Computed values

When Zn substituting for Co in AgCoF4 [P2/m] (1 in 4) is calculated with PBEsol, the substitution energy E_sub is -1.14 eV.
When Ca substituting for Sr in SrNi2Si2N [I4/mmm] (1 in 5) is calculated with PET-OMAD-S (machine-learned potential), the substitution energy E_sub is -0.06 eV.